{"formula": "monoclinic zirconia", "sg": "#14", "case": "nearest-neighbor F_i–Nb_Zr pair, charge -2, spin 1, about C1 symmetry, nucleus: Zr with 7 O at 2.03 to 2.30 Å, 3.39 Å from the atom with the most spin", "xc": "HSE06 hybrid DFT", "remark": "hardly checked against measurements for such a metal; the isotropic part lacks core polarization", "b(⁹¹Zr) (axial hf coupling, A∥ = a + 2b) [MHz]": 0.23}
{"formula": "ordered Hf0.5Zr0.5O2", "sg": "#7", "case": "nearest-neighbor Sr_Hf–Sc_Hf pair, polar orthorhombic phase, Hf and Zr in alternate (001) planes, charge 0, spin 1/2, about C1 symmetry, nucleus: Zr with 7 O at 2.02 to 2.32 Å, 2.12 Å from the atom with the most spin", "xc": "HSE06 hybrid DFT", "remark": "a lower, rearranged state exists; the isotropic part lacks core polarization", "b(⁹¹Zr) (axial hf coupling, A∥ = a + 2b) [MHz]": 0.89}